Calculated properties

ωB97M-V//r2SCAN+rVV10 run on (0001)-oriented α-Al2O3 with a hydroxylated surface, 15.3 bridge-bonded OH per nm², reaction O-H* + AlEt3 → O-AlEt2* + C2H6 (first ligand exchange), 1.37 nm² surface cell (remark: not checked against measurements) finished: E_ads before reaction (negative = bound) = -1.85 eV, reaction energy ΔE, separated reactants → separated products = -2.36 eV, overall reaction energy at the best site found, separated reactants to separated products = -2.78 eV, reaction energy from separated reactants to adsorbed products, before desorption = -2.69 eV, ΔE_des of the gaseous product = 0.33 eV
HSE06-D3(BJ)//r2SCAN+rVV10 run on α-quartz SiO2(10-10) with 7.6 vicinal silanols per nm², etch step (*O)3Si(OH) + HCl(g) → (*O)3SiCl + H2O(g) (HCl replacing OH), 1.31 nm² surface cell (remark: not checked against measurements) finished: adsorption energy E_ads before reaction (negative = exothermic) = -0.42 eV, overall reaction energy (isolated reactants to isolated products) = 0.54 eV, reaction energy from separated reactants to adsorbed products = -0.08 eV, E_des of the gaseous product = 0.63 eV
ωB97M-V//r2SCAN+rVV10 run on hydrogen-terminated Si(001)-2×1 surface with SB steps in the rebonded configuration, reaction SiCl4(g) + H* → SiCl3* + HCl(g) (exchange with a surface group; the two bonds swap partners) at a surface Si atom that is rebonded to a step, 4.73 nm² surface cell (remark: not checked against measurements) finished: E_ads before reaction (negative = bound) = -0.48 eV, reaction energy ΔE, separated reactants → separated products = 0.33 eV, reaction energy from separated reactants to adsorbed products, before desorption = 0.04 eV, ΔE_des of the gaseous product = 0.29 eV
rev-vdW-DF2//r2SCAN+rVV10 run on bare a-InGaZnO4 slab, etch step *GaF2 + HF(g) → *GaF2-F + H (on 1 O) (HF splitting its H-F bond; once the site has reacted with 2 HF), 1.16 nm² surface cell (remark: not checked against measurements; one patch of a glass that a learned potential made) finished: E_ads before reaction (negative = bound) = -0.51 eV